Hf₂TiC₃ (space group P3̄m1, No. 164), neutral Oᵢ defect, 24-atom cell
functional: r2SCAN
largest host-atom relaxation distance: 0.244 Å

CsTlSnF₆ (space group P3m1, No. 156), neutral Oᵢ defect, 27-atom cell
functional: PBE
largest host-atom relaxation distance: 1.304 Å

WO₃ (space group P1̄, No. 2), neutral V_O defect (site 1 of 12), 32-atom cell
functional: PBE
largest host-atom relaxation distance: 0.400 Å

thortveitite-type Mn₂V₂O₇, neutral Vac_O defect (3-fold site), 33-atom cell
functional: PBE
largest host-atom relaxation distance: 0.452 Å